At the DFT-r2SCAN level, CoMnPtSn (space group Pmmn) (remark: with spin-orbit coupling) shows an energy above the lowest-energy combination of other phases of 71 meV/atom.
According to DFT-r2SCAN, Be2Li6O5 (space group P-1) has an energy above the lowest-energy combination of other phases of 16 meV/atom.
At the r2SCAN+rVV10 level, AuCsHg2Si2Te6 (space group P2/c) shows an energy above the lowest-energy combination of other phases of 87 meV/atom.
According to r2SCAN+D4, Sb2Te3 (space group Pmma) has an energy above the lowest-energy combination of other phases of 34 meV/atom and a DOS at the Fermi level of 0.17 per eV per atom.
At the DFT-r2SCAN level, Mo8Nb12Pd7S32Sc2Se8 (space group R3m) shows an energy above the lowest-energy combination of other phases of 59 meV/atom, a crystal binding energy relative to isolated atoms of 5.02 eV atom⁻¹ and a DOS at the Fermi level of 0.29 per eV per atom.
According to DFT-r2SCAN, CuNi40IrTe32 (space group Pm) has an energy above the lowest-energy combination of other phases of 22 meV/atom and a DOS at the Fermi level of 0.59 per eV per atom.
At the r2SCAN+rVV10 level, Cd4Mg10SnTe16 (space group Imm2) shows an energy above the lowest-energy combination of other phases of 29 meV/atom.
At the DFT-r2SCAN level, Au10Hf5In2Zn3 (space group I4/mmm) (remark: with spin-orbit coupling) shows an energy above the lowest-energy combination of other phases of 38 meV/atom.
At the DFT-r2SCAN level, TlDy15O23(O2) (space group P1) shows an energy above the lowest-energy combination of other phases of 25 meV/atom.
According to DFT-r2SCAN, Sc2TaC2Br (space group P-6m2) has an energy above the lowest-energy combination of other phases of 22 meV/atom and a DOS at the Fermi level of 0.10 per eV per atom.
According to r2SCAN+rVV10, AsGeHgMgP3Si (space group P1) has an energy above the lowest-energy combination of other phases of 43 meV/atom.
At the DFT-r2SCAN level, FeCoB8 (space group P2/m) shows an energy above the lowest-energy combination of other phases of 50 meV/atom.